kesterite SnZnAg₂Te₄ by DFT-HSE06 => lattice thermal conductivity along the most conductive direction at 300 K from the Boltzmann transport equation with HSE06 1.88 W/(m K), increase in lattice thermal conductivity on isotopic purification at 300 K (HSE06) 0.4 %